Simulation summary

| compound | symmetry | case | observed | theory | remark | result |
|---|---|---|---|---|---|---|
| OsAl2 | I4/mmm | - | - | HSE06+D3(BJ)+SOC | doubtful: the step to a band edge, which was taken from another method's bands, may not hold here | calculated band gap 1.11 eV |
| cubic TiSrO₃ | Pm3̄m | - | electronic permittivity 6.1 (refractive index squared) | DFT (PBEsol) | - | lowest optical phonon at the zone centre (negative if imaginary) -73.00 cm⁻¹; mean electronic relative permittivity 6.303 |
| CsAgF2 | R-3m | - | - | revPBE | - | mean electron effective mass 0.49 electron masses |
| Cs₃As₅O₉ | P31m | - | - | DFT (PBE) | - | hole mass (harmonic mean over directions) 1.978 m_e |
| TaFeBa₂O₆ | P4/mmm | under biaxial strain of -3% in the (001) plane | - | DFT (PBE) | not the ground state | lattice constant a 3.917 Å; lattice constant c 8.812 Å; density 7.461 g/cm³; mean distance to the nearest neighbour 2.135 Å; shortest distance from Ta to its first shell of neighbours 1.958 Å; longest distance from Ta to its first shell of neighbours 2.005 Å |
| SnHfS₄ | Cmmm | -2.4% equibiaxial strain in (001), other strain components zero | - | DFT (PBEsol) | - | density of states within about 0.2 eV of the Fermi level 0.079 states/eV per atom; energy relative to the unstrained cell 15.92 meV/atom; mean in-plane stress, positive in tension -4.921 GPa |
| Cr₂SrBaO₆ | P6₃/mmc | - | - | PBE+U | - | formation energy -2.57 eV per atom |
| V₄Fe₄Ge₇ | I4/mmm | - | - | DFT (PBE) | - | formation energy -0.17 eV per atom |
| Al₂GaYN₄ | Cm | with the lattice vectors of InGaAl₂N₄ | - | DFT (PBE) | - | calculated band gap 2.42 eV |
| SrI2 | Pnma | +1.5% uniaxial strain along [100] | - | DFT (PBE) | - | energy relative to the unstrained cell 0.455 meV/atom; uniaxial stress, positive in tension 0.229 GPa |
| PbZrS | P4/nmm | - | - | DFT (PBE) | - | volume 22.7 Å³ per atom |
| FeNbSb | F4̄3m | strained +2.25% in shear between [001] and [110] | - | DFT (r2SCAN) | - | mean distance to the nearest neighbour 2.537 Å; shortest distance from Nb to its first shell of neighbours 2.530 Å; longest distance from Nb to its first shell of neighbours 2.600 Å |
| CrMo₂NbN₄ | P2/m | +2.25% strain applied along the [100] axis | - | PET-OMat-S (machine-learned potential) | - | volume 10.0 Å³ per atom |
| trigonal Te | P3121 | -0.75% biaxial strain in the (11-20) plane | - | PET-MAD-S 1.6+D3(BJ) (machine-learned potential) | - | lowest optical phonon at the zone centre (negative if imaginary) 87.23 cm⁻¹ |
| YSc2In2N5 | R-3m | - | - | DFT (PBE) | doubtful: it includes the strain energy of another functional's geometry | formation energy -0.94 eV per atom |
| KI | Pm3̄m | - | KI (NaCl structure, Fm-3m): electron mass 0.398 m_e (band mass, not polaron mass) | PBEsol+SOC | - | mean electron effective mass 0.29 electron masses |